Task: estimate the r2SCAN result for the (10-11) surface of Zr5C3As2 (R-3m) (ending in As over Zr, Zr, C, C and Zr).
Answer: work function 4.27 eV